Computed values

We ran r²SCAN on Ti₃CoC [Cmcm, no. 63] and found that its log moment slope with log volume is 5.47 and its hydrostatic bulk modulus is 169 GPa. We ran r²SCAN on Nb6VW [Amm2] and found that its log moment slope with log volume is 3.06 and its hydrostatic bulk modulus is 181 GPa. When La₂CuZnO₆ [R3̄, no. 148] is calculated with r²SCAN, the log moment slope with log volume is 0.06 and the hydrostatic bulk modulus is 167 GPa. We ran r²SCAN on Co₄Ni₃ [P6₃/m, no. 176] and found that its log moment slope with log volume is 0.46 and its hydrostatic bulk modulus is 225 GPa. We ran r²SCAN on CrRh₄Pt₄ [I4/mmm, no. 139] and found that its log moment slope with log volume is 3.89 and its hydrostatic bulk modulus is 250 GPa. We ran r²SCAN on ErCu(TeO₃)₂Br [P2₁/c, no. 14] (remark: 4f moments left out) and found that its log moment slope with log volume is -0.07 and its hydrostatic bulk modulus is 48.7 GPa. When BaFeRhP₂ [I4̄m2, no. 119] is calculated with r²SCAN, the log moment slope with log volume is 1.21 and the hydrostatic bulk modulus is 74.8 GPa. When Sc3Co2Cu [P4/mmm] is calculated with r²SCAN, the log moment slope with log volume is 1.60 and the hydrostatic bulk modulus is 97.8 GPa. We ran r²SCAN on TiPtAl [P6₃/mmc, no. 194] and found that its log moment slope with log volume is 3.54 and its hydrostatic bulk modulus is 164 GPa. When V₂Fe₃Ni₄ [C2/m, no. 12] is calculated with r²SCAN, the log moment slope with log volume is 1.33 and the hydrostatic bulk modulus is 181 GPa. We ran r²SCAN on V₃Al [P4/mmm, no. 123] and found that its log moment slope with log volume is 2.29 and its hydrostatic bulk modulus is 138 GPa. When HfRu₄Zn₂Ge [P4/mmm, no. 123] is calculated with r²SCAN, the log moment slope with log volume is 3.98 and the hydrostatic bulk modulus is 211 GPa. When MnFeO₄ [P2/c, no. 13] is calculated with r²SCAN+U, the log moment slope with log volume is 0.37 and the hydrostatic bulk modulus is 202 GPa. We ran r²SCAN on Ta₅VMn₄ [P4/mmm, no. 123] and found that its log moment slope with log volume is 12.3 and its hydrostatic bulk modulus is 232 GPa. When ordered TiMnFeGa₀.₅Al₀.₅ [P4̄m2, no. 115] is calculated with r²SCAN, the log moment slope with log volume is 1.32 and the hydrostatic bulk modulus is 109 GPa. When Co₂PtAl₃ [P4/mmm, no. 123] is calculated with r²SCAN, the log moment slope with log volume is 1.87 and the hydrostatic bulk modulus is 184 GPa.